Simulation summary

1. clean Si(100)-p(2×2) with buckled dimers, C atom (bonded to 3 H and C; one of 2 alike) of intact adsorbed AlMe2(OiPr), θ = 0.85 nm⁻²: r2SCAN ΔSCF on r2SCAN+rVV10 geometries (remark: not checked against measurements; at best metastable, as a reacted form is lower) C 1s ΔBE relative to C bound to 3 H and C in gas-phase DMAI -0.51 eV, initial-state part of the C 1s shift (relative to C bonded to 3 H and C in gaseous AlMe2(OiPr)) 1.17 eV, final-state (screening) part of the C 1s shift (relative to C bonded to 3 H and C in gaseous AlMe2(OiPr)) -1.68 eV
2. aqueous oxidation of the Si-Si bond of SiH2-SiH2 in the ring SiH2(SiH2)4 (a cluster model of amorphous silicon) by HO2⁻, microsolvated by 3 additional H2O, c(etchant) = 1 mol/L, oxidation in multiple steps: ωB97M-V/C-PCM//B3LYP-D4 (remark: this method missed its lab check) G(reactant complex) − G(separated reactants) at 25 °C 15.1 kJ/mol, G(TS1) − G(separated reactants) for Si–O formation at 25 °C 23.5 kJ/mol, free energy ΔG of the reaction intermediate referenced to infinitely separated reactants (adduct, 25 °C) 8.7 kJ/mol, ΔG(TS2) vs. separated reactants (Si–O formation, Si–Si and O–O scission, H transfer, 25 °C) 43.9 kJ/mol, free energy of the product complex with respect to the isolated reactants at 25 °C -500.3 kJ/mol
3. non-crystalline InGaZnO4 formed by cooling at 270 kelvin per picosecond, Ga atom (bonded to 4 O; 3.94 Å from the defect) at interstitial H (charge -1; as H on metal; nearest metals In at 1.8 Å, Zn at 2.0 Å, Zn at 2.5 Å, Ga at 3.2 Å and Zn at 3.2 Å): r²SCAN (remark: such values missed their lab check; a learned potential made the glass; usually not the lowest form at this charge; includes a lasting rearrangement of the glass) C_Q (e²qQ/h) of ⁷¹Ga 18.4 MHz, quadrupolar asymmetry 0.63
4. gas-phase ligand-exchange reaction AlCl3 + SiH2I2 → AlCl2I + SiH2ClI: PBE0-D3(BJ)//ωB97X-D3(BJ) (remark: not checked against measurements) Δ_rH(298 K) -1.2 kJ/mol
5. scission of surface-bound Al(CH2CHCH2)Cl2 into surface-bound AlCl2 and CH2CHCH2 on the Al/Co termination of CoAl(110): harmonic transition-state theory on optB88-vdW//rev-vdW-DF2 (remark: the same calculation in rev-vdW-DF2 missed its lab check on barriers; the saddle has no imaginary mode on a rigid slab) log10 k_fwd (s⁻¹) at 200 °C 12.6, log10 k_fwd (s⁻¹) at 300 °C 12.5, log10 k_fwd (s⁻¹) at 400 °C 12.5, log10 of the reverse rate constant in s⁻¹ at 300 °C, per site at unit coverages 11.2, common logarithm of the reaction probability per molecule striking the surface from the gas at 300 °C 0.0
6. isolated neutral Be–Cs atom pair, lowest-lying state found, unrestricted orbitals: scalar-relativistic Hartree-Fock (remark: unlike r2SCAN's) N↑ − N↓ at 0.45 Å separation 1, N↑ − N↓ at 0.5 Å separation 1, N↑ − N↓ at 2.2 Å separation 3
7. the gas-phase dissociative electron attachment e⁻ + HfBr(NMe2) → Hf(NMe2) + Br⁻: B2GP-PLYP-D3(BJ)//ωB97X-D3(BJ) (remark: not checked against measurements; the spin-orbit correction may lower a closed shell slightly too much) thermochemical threshold at 0 K 1.41 eV
8. gaseous NbCl4, name: niobium tetrachloride: CCSD(T)//ωB97X-D3(BJ) (remark: not checked against measurements) IP_vert 7.93 eV, adiabatic IP 7.74 eV, vertical first electron affinity 2.12 eV, adiabatic electron affinity (AEA) 2.58 eV, anion vertical electron detachment energy (VEDE) 2.92 eV
9. one Sc atom on a perfect, vacancy-free 1H-WSe2 ML sheet (freestanding): HSE06+rVV10 on r2SCAN+rVV10 geometries (remark: not checked against measurements; assumes that the spin changes freely) ΔE‡ for passage through the sheet, relative to the landing site 1.42 eV
10. the aqueous reaction Cl2 + Si(OH)3(SiH3) → SiCl(OH)3 + SiH3Cl, undissociated molecules at 1 mol/L in pure water, no explicit solvent: ωB97M-V/SMD//B3LYP-D4 (remark: checked against only a few measurements) ΔG of reaction (25 °C) -391.3 kJ/mol, electronic energy difference ΔE_el (products minus reactants) -392.3 kJ/mol
11. F in an interstitial site at the commensurate Al3Sc(111)/low-quartz SiO2(0001) interface with O termination on the SiO2 side, solute coverage 1 atom per 0.87 nm², 3:4 coincidence cell, 30° rotation, SiO2 strained 1.7% and 1.7%: r²SCAN (remark: not checked against measurements; an idealized interface, with no sites tried inside the SiO2; the partner has distorted; a lower structure may exist) lowest segregation energy relative to an interstitial site in bulk Al3Sc (negative = favored) -3.63 eV
12. gas-phase dissociative ionization e⁻ + Si(NMe2)4 → Si(NMe2)3 + NMe2⁺ + 2 e⁻: r2SCAN-D4//ωB97X-D3(BJ) (remark: not checked against measurements; a ground state's spin is unsure; the ion is taken intact, though it has a lower isomer) thermochemical threshold at 0 K 12.42 eV
13. gaseous SiClBrI, name: bromochloroiodosilyl radical: ωB97M-V//ωB97X-D3(BJ) adiabatic IP 7.47 eV
14. amorphous SiO2 with 4.1 OH per nm², etch step (*O)2Si(OH)2 + HF(g) → (*O)SiF(OH)2 + *OH (HF breaking the Si-O back bond), at a site where one Si atom starts bonded to O at 1.60, O at 1.63, O at 1.64, O at 1.64 Å, 1.45 nm² cell: r2SCAN+rVV10 (remark: this method missed its lab check on barriers; one patch of a glass that a learned potential made; one site of one small amorphous model; the surface is metastable, as it has a lower form) forward activation barrier starting from the adsorbed reactant 1.05 eV, apparent activation barrier relative to the separated reactants 0.35 eV
15. amorphous In-Zn mixed oxide with a molar In-to-Zn ratio of 5:1, In atom (with a share of the trapped electrons; neighbours O at 2.12, 2.16 and 2.32 Å; nearest metal In at 2.82 Å; 2.87 Å from the defect) at interstitial H (charge -1; as a hydroxyl; nearest metals In at 2.4 Å, In at 2.6 Å, In at 2.6 Å, In at 2.9 Å and In at 3.0 Å): r²SCAN (remark: such values missed their lab check, which had only other elements; a learned potential made the glass; it may ionize in a larger cell; metals trap two of the electrons, and in HSE06 such forms are almost never as stable as charge +1; includes a lasting rearrangement of the glass) C_Q (e²qQ/h) of ¹¹⁵In -410 MHz, quadrupolar asymmetry 0.89
16. polar orthorhombic (Pca21) ZrO2 with Al on 3.12% of the cation sites, Y on 3.12% of the cation sites and compensating vacancies on 1.56% of the O sites, stress-free, one quasi-random Zr30AlYO63 cell, uniform polarization reversal with the polar and spacer layers swapping roles: HSE06 on r2SCAN+rVV10 geometries (remark: not checked against measurements) activation barrier for ferroelectric switching 24.8 meV per formula unit
17. SiH2 precursor or reactant on an unpassivated monoclinic HfO2(-111) surface, molecular adsorption, coverage 0.76 nm⁻²: r2SCAN+rVV10 (remark: not checked against measurements; a bond of the surface opens) ΔE_ads (negative means binding) -1.99 eV
18. gaseous [In(iBu)3]2: PBE0-D3(BJ) dipole moment μ 0.36 D, E(HOMO) -6.35 eV, calculated HOMO-LUMO energy gap 5.57 eV, E_ZPVE 1907.1 kJ/mol, standard absolute molar entropy, 298 K 992 J/(mol K), harmonic vibrational frequency of the most intense IR band 3112 cm⁻¹
19. amorphous MoO3 slab with a surface OH density of 4.1 per nm², modeling the native oxide on molybdenum, reaction O-H* + Ru(tmm)(CO)3 → O-Ru(CO)3(tmm·H)* (Ru(tmm)(CO)3 = tricarbonyl(trimethylenemethane)ruthenium) at a full inhibitor layer of acetic acid (bound by AcOH + OH* → C2H3O2* + H2O; 4.1 per nm²), less one molecule per cell,, 1.46 nm² supercell, gas pressure 10 Pa: transition-state theory on rev-vdW-DF2//r2SCAN+rVV10 (remark: not checked against measurements; a structure isn't fully relaxed; from a constrained structure, not a true saddle; one patch of a glass that a learned potential made; the reference layer relaxed to a lower form; with estimated vibrations) k_B T² d ln k/dT for the reaction from the adsorbed state at 250 °C 0.96 eV, log10 of the forward rate constant from the adsorbed state (s⁻¹) at 250 °C 4.0, log10(k_−1/s⁻¹) for the reverse step at 250 °C 4.1, log10 of forward reaction events per site per second at 250 °C, disregarding the reverse reaction -6.0
20. TiN(100) (bare) versus OH-terminated a-SiO2 at 4.1 per nm², initial uptake of (2,4-dimethylpentadienyl)(ethylcyclopentadienyl)ruthenium after the inhibitor bis(dimethylamino)dimethylsilane (100 Pa; a layer with a one-molecule gap in each cell wherever it stays), precursor gas at 10 Pa: transition-state theory on optB88-vdW//r2SCAN+rVV10 (no better than guessing on published processes) (remark: r2SCAN+rVV10 missed its lab check on sticking probabilities; first steps on ideal surfaces, not a film's selectivity; one patch of a glass that a learned potential made; the slab has a lower form; this approach missed its lab check on selectivity; uptake on SiO2 is rough; uptake on TiN(100) is rough) lg of the uptake rate on TiN(100) relative to that on SiO2, at 150 °C -10.6, lg of the uptake rate on TiN(100) relative to that on SiO2, at 250 °C -9.8
21. alpha-Ga2O3 (R-3c), Mn on Ga's site: r²SCAN Mn local moment for q = +2 (PAW sphere) 2.50 μ_B, Mn local moment for q = +1 (PAW sphere) 2.84 μ_B, Mn local moment for q = 0 (PAW sphere) 3.70 μ_B, Mn local moment for q = -1 (PAW sphere) 4.49 μ_B
22. gas-phase dissociation SeMe(SiH3) → Se(SiH3) + CH3: PBE0-D3(BJ)//ωB97X-D3(BJ) (remark: not checked against measurements) bond dissociation energy at 0 K 2.63 eV
23. amorphous multicomponent oxide with In, Ga and Zn cations in a mole ratio of 4:2:3, O atom (bonded to 1 In and 1 Ga at 1.78 to 2.05 Å), quenched structure 4, no defects: r2SCAN with semicore states (remark: such values missed their lab check; a learned potential made the glass) ¹⁷O quadrupole coupling C_Q (eQV_zz/h) 4.89 MHz
24. c-CH(CH2CH3)CH2CH2CH2CH2CH2/Mo(110): detailed balance with unit sticking on optB88-vdW//rev-vdW-DF2 (remark: the same calculation in rev-vdW-DF2 missed its lab check on binding energies) base-10 logarithm of the desorption rate constant in s⁻¹ at 200 °C 6.4, base-10 logarithm of the desorption rate constant in s⁻¹ at 300 °C 8.2, base-10 logarithm of the desorption rate constant in s⁻¹ at 400 °C 9.3